First-principles data

[r²SCAN+rVV10//rev-vdW-DF2] atomic Br on the Si-terminated C54-TiSi2(111) surface precovered with 8.8 Si atoms/nm², 1.36 nm² cell (remark: the same calculation in rev-vdW-DF2 missed its lab check on clean surfaces): E_ads (negative if bound) = -2.84 eV, weakening of adsorption relative to the clean surface (positive if weaker) = 0.06 eV
[ωB97M-V//r²SCAN+rVV10] CO on the fully Si–H terminated 4H-SiC(0001) surface, coverage 1.02 per nm², intact (remark: not checked against measurements): adsorption energy E_ads (negative = exothermic) = -0.09 eV
[rev-vdW-DF2] AlHCl2 adsorbed on the Al-terminated RuAl(100) surface (remark: this method missed its lab check): E_ads (negative if bound) = -2.52 eV, E_f [reference phases: Al(s), HCl(g), H2(g)] = -4.19 eV
[rev-vdW-DF2//r²SCAN+rVV10] BCl3/α-quartz SiO2(0001) (bare, Si–O–Si-terminated), coverage 0.70 per nm², intact (remark: not checked against measurements): adsorption energy E_ads (negative = exothermic) = -0.29 eV
[r²SCAN+rVV10] SiH3/CoSi2(111), clean surface, Si-Co-Si trilayer termination, coverage 0.91 per nm², intact (remark: not checked against measurements): adsorption energy E_ads (negative = exothermic) = -2.80 eV
[rev-vdW-DF2] Hf(OiPr)4 adsorbed on TiN(111), with a full layer of O in the places of the next N, and H on one O in three, coverage 0.62 per nm², intact (remark: not checked against measurements; an idealized termination; counts from the monomer, though the vapour can be largely dimers): adsorption energy E_ads (negative = exothermic) = -2.44 eV
[RPBE//rev-vdW-DF2] RuOF on the (0001) surface of ruthenium precovered with 5.9 iodine atoms per nm², 1.02 nm² cell (remark: the same calculation in rev-vdW-DF2 missed its lab check on clean surfaces): E_ads (negative if bound) = -2.69 eV, weakening of adsorption relative to the clean surface (positive if weaker) = 1.24 eV
[HSE06-D3//r²SCAN+rVV10] SiH3(NMe2) adsorbed on fluorinated bixbyite Y2O3(111), with 3.1 bridging F per nm², coverage 0.52 per nm², intact (remark: not checked against measurements): adsorption energy E_ads (negative = exothermic) = -1.66 eV